Computed values

## amorphous Ga-Zn oxide (Ga:Zn = 1:5), Zn atom (bonded to 3 O; 2.81 Å from the defect) at an O vacancy holding two H (charge 0; as two H on metals; the missing O was bonded to 1 Ga and 3 Zn; nearest metals Zn at 1.6 Å, Ga at 2.0 Å, Zn at 2.2 Å, Zn at 2.3 Å and Ga at 3.3 Å)
HSE06 on r2SCAN geometries results
remark: such values missed their lab check; a learned potential made the glass
nuclear quadrupole coupling constant C_Q of ⁶⁷Zn: 59.1 MHz

## a-In–Ga–Zn–O with cation ratio In:Ga:Zn = 1:3:6, Zn atom (bonded to 4 O at 1.96 to 1.99 Å), quenched sample no. 6, free of defects
LAK on r2SCAN geometries results
remark: such values missed their lab check; a learned potential made the glass
nuclear quadrupole coupling constant C_Q of ⁶⁷Zn: 23.6 MHz